First-principles data

aluminum nitride [P63mc], ordered Y-for-Al substitution (1 per 4 Al sites), wurtzite phase, neutral P3m1 Al3YN4 cell with complete (0001) layers of Y, sheared on the (10-10) plane in the [-12-10] direction, remaining stresses relaxed to zero / HSE06 on r²SCAN geometries (remark: the cell distorts with no load, and only one orientation of that was followed; a plane has slipped, so the cell is no longer wurtzite; on a coarse k-mesh that may miss the band edges) / band gap (from the highest filled to the lowest empty level, so zero if the guest adds carriers, at r2SCAN's highest stress) 2.88 eV